First-principles data

SCAN run on PdSe in P6_3/mmc, hexagonal finished: density of states within about 0.2 eV of the Fermi energy = 0.450 states/eV per atom, mean Fermi velocity ⟨vF⟩ = 4.903 10⁵ m/s
PBE+D3(BJ) run on MoSSe in P3m1 finished: second-order elastic constant C33 = 64.10 GPa, second-order elastic constant C44 = 21.14 GPa
WC run on ZrCu2Hg in Fm-3m, cubic finished: calculated band gap = 0.00 eV
PBE+U run on KCr4V3O12 in R-3, rhombohedral finished: ΔHf = -2.23 eV atom⁻¹
GGA-PBE run on GeZnO2 in R-3m, rhombohedral finished: volume = 11.9 Å³ per atom
vdW-DF run on PbSn4S5 in I4/mmm, tetragonal finished: lowest Γ-point phonon frequency excluding acoustic modes (imaginary reported as negative) = -73.52 cm-1
PBE0@PBE run on ordered Si1.5Ge1.5N4 in Pm, monoclinic, (001) in-plane biaxial strain of +2.4%, no out-of-plane cell relaxation finished: calculated minimum direct band gap = 4.898 eV
GGA-PBEsol run on PbZnSSe in P3m1, trigonal, fixed PbCdSSe cell (remark: doubtful) finished: CBM effective mass = 0.27 m_0
r2SCAN meta-GGA run on ordered Zr0.75Ti0.25Zn2 in R3m, rhombohedral finished: volume = 16.1 Å³ per atom
GGA-PBEsol run on Fe4GeSi3 in R3, +3% biaxial strain in the (0001) plane finished: strain energy Es = 26.92 meV per atom, mean in-plane normal stress in the tension-positive convention = 12.30 GPa
DFT-LDA run on zinc-blende CdTe in F-43m finished: calculated band gap = 0.52 eV; vs lab value: band gap = 1.45 eV (cubic)
GGA-PBE run on NbWS2Se2, sheet, +1.5% biaxial strain in its plane finished: density of states within about 0.2 eV of the Fermi energy = 0.496 states/eV per atom, strain energy Es = 4.052 meV per atom, mean normal membrane stress (tension positive) = 1.361 N/m
GGA-PBE run on LaYGa2O6 in P-3m1, trigonal (remark: doubtful) finished: hole effective mass (harmonic mean over directions) = 1.963 m_0
CHGNet 0.3.0 (machine-learned potential) run on Co3Pt2Ni3 in P-4m2, tetragonal, +2% isotropic strain within the (001) plane finished: volume = 12.2 Å³ per atom
GGA-PBE run on InHfN2F in P-6m2, hexagonal, fixed GaHfN2F cell finished: mean nearest-neighbour distance = 2.030 Å, avg. NN distance at the In site (5 neighbors) = 1.976 Å
PW91 run on LiBiCr4O8 in I-4m2, tetragonal, +3.6% uniaxial strain parallel to [100] finished: total magnetic moment per atom = 0.00 μB/atom
SevenNet-l3i5 (machine-learned potential) run on ordered Ga0.25Al0.75P0.5Sb0.5 in P-4m2, tetragonal, (001) in-plane biaxial strain of +3%, no out-of-plane cell relaxation finished: strain energy Es = 17.31 meV per atom, mean in-plane normal stress in the tension-positive convention = 3.466 GPa
GGA-PBE run on KLi2BN2 in I4/mmm finished: calculated band gap = 3.16 eV
GGA-PBEsol run on Co3O4 in Fd-3m, at 8 GPa (remark: doubtful) finished: largest local spin magnetic moment μ_spin = 2.117 μB; vs lab value: Co3O4 (spinel, Fd-3m): ordered moment = 3.26 μB (for Co, 4.2 K, Co2+ on tetrahedral A sites)
GGA-PBEsol run on Rb2ClBr in P4/mmm, +3% biaxial strain in the (001) plane finished: volume = 33.4 Å³ per atom
GGA-PBE run on NaCl-type TlI finished: a = 7.109 Å, ρ_calc = 6.124 g cm⁻³, mean nearest-neighbour distance = 3.555 Å; vs lab value: TlI (yellow rhombic, Cmcm): density = 7.1 g/cm³
AM05 run on Ta2S5 in Cmmm finished: density of states within about 0.2 eV of the Fermi energy = 0.563 states/eV per atom
GGA-PBE run on CdZn2O3 in P3m1, +1% biaxial strain in the (0001) plane finished: a = 3.406 Å, unit-cell edge length c = 16.55 Å, ρ_calc = 5.814 g cm⁻³, mean nearest-neighbour distance = 2.026 Å, smallest first-neighbour distance of cadmium = 2.169 Å, maximum first-shell Cd–neighbour separation r_max = 2.235 Å
GGA-PBE run on In6Al2N7As in Cm, monoclinic, [001]–[010] shear strain: +2.25% finished: mean nearest-neighbour distance = 2.098 Å, smallest first-neighbour distance of arsenic = 2.499 Å, maximum first-shell As–neighbour separation r_max = 2.569 Å
GGA-PBEsol run on Au2PCl in R3m, rhombohedral finished: volume = 21.8 Å³ per atom
RPBE run on CaCdCl4, two-dimensional structure, uniaxially strained in-plane by +3%, normal to a shortest lattice vector finished: electron affinity = 4.07 eV
LAK run on Hf2Zr2C3N in R3m, rhombohedral (remark: doubtful: it includes the strain energy of another functional's geometry) finished: ΔHf = -1.25 eV atom⁻¹
r2SCAN meta-GGA run on LuCu4Al8 in I4/mmm, tetragonal, +0.5% isotropic strain within the (001) plane finished: (001) out-of-plane strain = -0.233 %
DFT-LDA run on ordered Hf0.25Zr0.25Ti0.5W2 in P3m1, trigonal, (0001) in-plane biaxial strain of +2.4%, no out-of-plane cell relaxation finished: calculated band gap = 0.00 eV
rSCAN run on ScRuFe2O6 in R3 finished: total magnetic moment per atom = 0.10 μB/atom
GGA-PBEsol run on ordered GaP0.8As0.2 in I-4, tetragonal finished: static k value = 13.1
PBE+D3 run on LaHO2 in P2_1/m, monoclinic, -1.5% isotropic strain within the (001) plane finished: hole effective mass (harmonic mean over directions) = 2.861 m_0